First-principles data

## Fe₃Co₄Ga₂ (space group P3̄m1)
DFT-HSE06 results
theoretical bandgap energy: 0.00 eV

## BaMnAl₆ (space group P4/mmm)
DFT-r2SCAN results
magnetic moment per atom: 0.41 Bohr magnetons per atom

## RhCo₆Al (space group P6̄m2)
vdW-DF2 results
magnetic moment per atom: 1.14 Bohr magnetons per atom

## KScTe₂ (space group R3̄m)
MS1 results
effective mass of electrons: 0.67 mₑ

## Ti₃Co₂Cu₂ (space group I4/mmm), at 6 gigapascals
DFT-PBEsol results
remark: doubtful
magnetic moment per atom: 0.07 Bohr magnetons per atom

## CsCl-type CuZr
EAM (force field) results
remark: without LO-TO splitting
highest optical phonon frequency at Γ: 218 cm^-1

## YCoFeGe₂ (space group I4̄m2)
OFR2 results
DOS near EF (about ±0.2 eV): 0.515 states/eV per atom

## Rb₂K₂Zn₂SnSi (space group Amm2)
HLE16 results
mh* (harmonic average over directions): 1.647 mₑ